First-principles data

Measurements on CdO (Fm-3m) find a zone-centre LO phonon of 527 cm⁻¹ (cubic). B1 CdO was studied in LDA (remark: the same as its TO mode, since it is a metal in this method), where its LO phonon at Γ equals 269 cm⁻¹.
scheelite LiYF4 was studied in r2SCAN+D3 (remark: the highest of several in any direction), where its LO phonon at Γ equals 597 cm⁻¹.
Measurements on CdSe (P63mc) find a zone-centre LO phonon of 26.1 meV (bulk). wurtzite CdSe in P63mc was studied in r2SCANh (remark: the highest of several in any direction), where its LO phonon at Γ equals 206 cm⁻¹.
Within r2SCAN+rVV10, Ca(OH)2 in P-3m1, #164 (remark: the highest of several in any direction) is found to have a LO phonon at Γ of 3803 cm⁻¹.
orthorhombic Sb2Se3 in Pnma, #62 was studied in revPBE (remark: it relaxed far from the starting structure; the highest of several in any direction), where its LO phonon at Γ equals 228 cm⁻¹.
rock-salt NbC was studied in PBEsol (remark: the same as its TO mode, since it is a metal in this method), where its LO phonon at Γ equals 541 cm⁻¹.
FePS3 in C2/m, #12 was studied in PBE+D3 (remark: D3 may have made this false; the highest of several in any direction), where its LO phonon at Γ equals 566 cm⁻¹.
Within r2SCAN+D3, orthorhombic K3SbS4 (remark: the highest of several in any direction) is found to have a LO phonon at Γ of 390 cm⁻¹.
Within HSE06+D3, TbPO4 in I4_1/amd, #141 (remark: the highest of several in any direction) is found to have a LO phonon at Γ of 1217 cm⁻¹.
rhombohedral Sb2Te3 in R-3m was studied in revPBE (remark: it relaxed far from the starting structure; the highest of several in any direction), where its LO phonon at Γ equals 157 cm⁻¹.
double perovskite Cs2NaFeCl6 in Fm-3m, #225 was studied in PBEsol (remark: the highest of several), where its LO phonon at Γ equals 286 cm⁻¹.
delafossite CuGaO2 was studied in HSE06 (remark: the highest of several in any direction), where its LO phonon at Γ equals 764 cm⁻¹.
cubic BaZrO3 in Pm-3m, #221 was studied in revPBE+D3 (remark: the highest of several), where its LO phonon at Γ equals 682 cm⁻¹.
CdSiP2 in I-42d, #122 was studied in PBEsol (remark: the highest of several in any direction), where its LO phonon at Γ equals 496 cm⁻¹.
Within r2SCAN+D3, xenotime TmPO4 (remark: the highest of several in any direction) is found to have a LO phonon at Γ of 1201 cm⁻¹.
CuCrO2 in R-3m, #166 was studied in r2SCAN+D3 (remark: the highest of several in any direction; with HSE06's ε∞), where its LO phonon at Γ equals 779 cm⁻¹.